Simulation summary

Q: What does r2SCAN meta-GGA give for MgZnO2 [P3m1]?
A: The lattice thermal conductivity along the most conductive direction at 300 K (BTE, r2SCAN) is 51.33 W m-1 K-1.

Q: What does r2SCAN+DMFT at 600 K with a fixed double counting, paramagnetic give for MnIrSi [Pnma] (double counting: fixed, kelvin: 600)?
A: The DMFT-calculated electronic gap of the paramagnet is 0.0 eV and the largest single-axis instantaneous local moment from dynamical mean-field theory is 3.49 μ_B.

Q: What does r2SCAN+rVV10 give for the (01-15) facet of CaY3In4 [R-3m]?
A: The workfunction is 3.36 eV.

Q: What does vdW-DF-cx give for Y2N [R-3m]?
A: The density ρ is 5.19 g cm⁻³, the energy above the convex hull of competing phases is 59 meV per atom and the electronic DOS g(EF) is 0.71 per eV per atom.